First-principles data

According to transition-state theory on r2SCAN+rVV10, the reaction Si-Si + NH3 → Si-NH2 + H-Si of one molecule with one Si-Si bond in amorphous hydrogenated silicon with 10 at.% hydrogen content (simulated as H12Si108) (at one 2.48 Å bond picked for a low transition state, with the attacked Si bonded to 1 H and 3 Si, and the leaving Si to 4 Si at angles of 101°, 118° and 126° to the bond) (remark: not checked against measurements; a learned potential made the glass; other bonds change too; some cells of the glass have a lower form; may be several orders of magnitude too high; the highest of 2 saddles; rough, as the saddle's unstable mode wasn't resolved; no tunnelling or back reaction) has a lg r at 25 °C (reaction frequency r per bond in s⁻¹, gas uptake equilibrated at 1 bar) of -12.2.